## orthorhombic strontium manganese germanide (SrMn<sub>6</sub>Ge<sub>6</sub>) in Cmmm
r²SCAN results
stiffness matrix element C<sub>11</sub>: 65.3 GPa
stiffness matrix element C<sub>12</sub>: 39.0 GPa
stiffness matrix element C<sub>13</sub>: 41.4 GPa
stiffness matrix element C<sub>22</sub>: 108 GPa
stiffness matrix element C<sub>23</sub>: 37.4 GPa
stiffness matrix element C<sub>33</sub>: 194 GPa

## Sc3S4 in I4/mmm
r²SCAN results
stiffness matrix element C<sub>11</sub>: 211 GPa
stiffness matrix element C<sub>12</sub>: 32.6 GPa
stiffness matrix element C<sub>13</sub>: 28.5 GPa
stiffness matrix element C<sub>33</sub>: 202 GPa
stiffness matrix element C<sub>44</sub>: 46.6 GPa
stiffness matrix element C<sub>66</sub>: 45.8 GPa

## RbCr3O8 in C2/m
r2SCAN+U results
stiffness matrix element C<sub>44</sub>: 20.0 GPa
stiffness matrix element C<sub>55</sub>: 13.5 GPa
stiffness matrix element C<sub>66</sub>: 23.1 GPa
stiffness matrix element C<sub>15</sub>: -9.5 GPa
stiffness matrix element C<sub>25</sub>: -3.3 GPa
stiffness matrix element C<sub>35</sub>: -3.5 GPa

## tetragonal tantalum niobium germanide (TaNb<sub>14</sub>Ge) in P4/mmm
r²SCAN results
stiffness matrix element C<sub>11</sub>: 243 GPa
stiffness matrix element C<sub>12</sub>: 140 GPa
stiffness matrix element C<sub>13</sub>: 140 GPa
stiffness matrix element C<sub>33</sub>: 244 GPa
stiffness matrix element C<sub>44</sub>: 25.9 GPa
stiffness matrix element C<sub>66</sub>: 31.7 GPa

## tetragonal La<sub>5</sub>P<sub>4</sub>F in I4
r2SCAN+rVV10 results
stiffness matrix element C<sub>16</sub>: -16.1 GPa

## monoclinic C<sub>4</sub>H<sub>13</sub>Na<sub>5</sub>O<sub>16</sub>P<sub>2</sub> in C2/c
r2SCAN+rVV10 results
stiffness matrix element C<sub>46</sub>: 1.0 GPa

## monoclinic barium cadmium antimonide (Ba<sub>2</sub>Cd<sub>2</sub>Sb<sub>3</sub>) in C2/m
r2SCAN+rVV10 results
stiffness matrix element C<sub>11</sub>: 70.5 GPa
stiffness matrix element C<sub>12</sub>: 19.5 GPa
stiffness matrix element C<sub>13</sub>: 21.4 GPa
stiffness matrix element C<sub>22</sub>: 76.5 GPa
stiffness matrix element C<sub>23</sub>: 32.0 GPa
stiffness matrix element C<sub>33</sub>: 63.3 GPa

## rhombohedral bismuth chromium sulfide (BiCrS<sub>2</sub>) in R-3m
r²SCAN results
stiffness matrix element C<sub>11</sub>: 125 GPa
stiffness matrix element C<sub>12</sub>: 49.6 GPa
stiffness matrix element C<sub>13</sub>: 34.1 GPa
stiffness matrix element C<sub>33</sub>: 222 GPa
stiffness matrix element C<sub>44</sub>: 8.0 GPa
stiffness matrix element C<sub>14</sub>: 1.5 GPa

## orthorhombic Pr-Ga compound Pr<sub>2</sub>Ga in Pnma
r²SCAN results
stiffness matrix element C<sub>11</sub>: 65.0 GPa
stiffness matrix element C<sub>12</sub>: 34.5 GPa
stiffness matrix element C<sub>13</sub>: 34.5 GPa
stiffness matrix element C<sub>22</sub>: 76.8 GPa
stiffness matrix element C<sub>23</sub>: 39.1 GPa
stiffness matrix element C<sub>33</sub>: 66.8 GPa

## SrBi2HfO6 in R3
r²SCAN results
remark: elastically unstable
stiffness matrix element C<sub>11</sub>: 109 GPa
stiffness matrix element C<sub>12</sub>: 106 GPa
stiffness matrix element C<sub>13</sub>: 30.4 GPa
stiffness matrix element C<sub>33</sub>: 79.8 GPa
stiffness matrix element C<sub>44</sub>: 20.5 GPa
stiffness matrix element C<sub>14</sub>: 1.1 GPa

## orthorhombic strontium bismuth gallium selenide (Sr<sub>2</sub>BiGaSe<sub>5</sub>) in Cmc2<sub>1</sub>
r2SCAN+rVV10 results
stiffness matrix element C<sub>44</sub>: 18.1 GPa
stiffness matrix element C<sub>55</sub>: 38.5 GPa
stiffness matrix element C<sub>66</sub>: 25.8 GPa

## monoclinic lanthanum zirconium tantalum nitride (La<sub>3</sub>Zr<sub>2</sub>TaN<sub>6</sub>) in C2/m
r²SCAN results
stiffness matrix element C<sub>11</sub>: 350 GPa
stiffness matrix element C<sub>12</sub>: 86.7 GPa
stiffness matrix element C<sub>13</sub>: 141 GPa
stiffness matrix element C<sub>22</sub>: 352 GPa
stiffness matrix element C<sub>23</sub>: 142 GPa
stiffness matrix element C<sub>33</sub>: 349 GPa